Ni3Sb4O6F6 (space group I-43m), (110) surface, ending in half a plane of Ni2F2 over Sb, from the bulk band edges; r²SCAN+U; ionisation energy 6.32 eV
(001)-oriented double perovskite FeMoO6Sr2 surface (space group No. 87), outermost layer a half layer of Sr2O2, subsurface FeMoO4; r²SCAN; direction-averaged surface stress (tensile positive) 0.0 N/m
wurtzite GaN (space group P63mc), vacancy of Ga next to interstitial F; HSE (remark: v_Ga–F_i can rearrange into a lower defect); (-/2-) CTL above the VBM 1.97 eV; (-/2-) CTL below the CBM 1.23 eV
tetragonal ordered AgIn0.5Ga0.5Te2 (space group No. 82), indium on the silver site, 2a site at x = 0, y = 0, z = 0, growth conditions giving the lowest defect formation energy; r²SCAN+rVV10 with HSE06 band edges; defect formation energy E^f for a mid-gap Fermi level 0.89 eV
(101)-oriented tetragonal RhZr2 surface (space group No. 140), outermost layer Zr, subsurface Rh; r²SCAN; out-of-plane displacement of outer zirconium atoms (positive away from the slab centre) -0.12 Å
wurtzite BeO (space group P63mc), O vacancy; r²SCAN with HSE06 band edges (remark: further charges may be stable); N_unpaired (q = +2) 0.00; N_unpaired (q = +1) 1; N_unpaired (q = 0) 0.00; N_unpaired (q = -2) 0.00
monoclinic HfO2 (space group P21/c), F on O's site next to Sc on Hf's site; PBE0 (remark: at or just beyond a band edge in HSE06); (-/2-) CTL above the VBM 6.23 eV; (-/2-) CTL below the CBM 0.22 eV
tetragonal ordered Hg0.5Zn0.5Te (space group No. 115), tellurium self-interstitial; r²SCAN+rVV10 with HSE06 band edges; N_unpaired (q = +1) 1; N_unpaired (q = 0) 0.00
cubic C (space group No. 227), substitutional sodium dopant; r²SCAN with HSE06 band edges; emission linewidth at 300 K for hole capture by the -1 charge state 0.29 eV
KCuZrS3 (space group Cmcm), Cu on Zr's site; r²SCAN with HSE06 band edges; N_unpaired (q = -1) 0.00; N_unpaired (q = -2) 1; N_unpaired (q = -3) 0.00
(0001)-oriented rocksaline MgMoN2 surface, outermost layer a half layer of Mg, subsurface N; r²SCAN; direction-averaged surface stress (tensile positive) -0.6 N/m
(110)-oriented tetragonal BeCd4Te5 surface (space group No. 82), outermost layer a half layer of Te, subsurface Cd, from the bulk band edges; HSE; electron affinity 4.13 eV